| Compound | Symmetry | Case | Functional | Result | measured |
|---|---|---|---|---|---|
| ordered K0.5Rb0.5TlO | Cm | - | EV93 | computed smallest direct gap 1.984 eV | - |
| Na2PH | I4mm | on the lattice of Na2AsH | MS2 | computed smallest direct gap 1.758 eV | - |
| Al3PSb2 | Pmm2 | - | HSE06 | computed smallest direct gap 1.054 eV | - |
| wurtzite AlAs | - | - | r²SCAN0 | computed smallest direct gap 3.500 eV | AlAs (F-43m): smallest direct gap = 3.13 eV (Γ point) |
| ordered AuGaSe0.5S1.5 | Cm | - | LDA | computed smallest direct gap 1.539 eV | - |
| ordered Ga0.6Al0.4As0.2Sb0.8 | R3m | -2.4% uniaxial strain along [0001] | HSE06 | computed smallest direct gap 0.221 eV; energy relative to the unstrained cell 5.426 meV/atom; uniaxial stress, positive in tension -2.584 GPa | - |
| ordered NbOI0.5Br1.5 | P1 | +2% uniaxial strain along [010] | HISS | computed smallest direct gap 2.318 eV | - |
| In2Mg2S3Te2 | P-3m1 | - | HSE06+D3 | computed smallest direct gap 2.374 eV | - |
| Zn2SiO4 | Cmmm | - | CAM-B3LYP | computed smallest direct gap 7.114 eV | Zn2SiO4 (willemite, R-3): band gap = 5.4 eV |
| AlIn2As2Sb | I-4m2 | at 1.5 GPa | r²SCAN+D3(BJ) | computed smallest direct gap 0.661 eV | - |
| BiCaS2Br | C2/m | - | r²SCAN+D3(BJ) | computed smallest direct gap 2.527 eV | - |
| zinc-blende ZnS | F-43m | +1% biaxial strain in the (110) plane | HSE06 | computed smallest direct gap 3.265 eV | unstrained ZnS (zincblende, F-43m): band gap = 3.7 eV (300 K) |